rev-vdW-DF2 gives Pt substituting for one W atom at a depth of 1.2 Å in Si-terminated tetragonal WSi$_{2}$(112) a height of Pt relative to the top atomic plane of the clean surface of -1.39 angstrom, an off-center displacement of Pt of 0.20 angstrom, a closest platinum–silicon contact distance of 2.51 angstrom, a Bader charge on Pt of -1.28 e and a max. host atom displacement of 0.29 angstrom. r²SCAN+rVV10 predicts that the etch reaction CoO(s) + 2 Hhfac(g) → Co(hfac)2(g) + H2O(g) of CoO bulk [Fm-3m] (remark: another spin state is close in energy) has a net reaction energy per atom removed of -0.10 eV.